Calculated properties

1. Ni3Sn on amorphous Al2O3: r2SCAN (remark: a learned potential made the glass) Φm of the separated electrode 4.379 eV, ideal work of separation with unrelaxed surfaces 0.579 J m⁻²
2. Sr3Hf on amorphous ZrO2: r2SCAN (remark: a learned potential made the glass) Φm of the separated electrode 2.759 eV
3. GaIr electrode on a-ZrO₂: r2SCAN (remark: a learned potential made the glass) Φm of the separated electrode 4.451 eV, ideal work of separation with unrelaxed surfaces 1.359 J m⁻²
4. crystalline Pd₃W electrode on a-HfO₂, with 7 O/nm² at the interface: r2SCAN (remark: a learned potential made the glass) Φm of the separated electrode 6.356 eV, ideal work of separation with unrelaxed surfaces 2.553 J m⁻²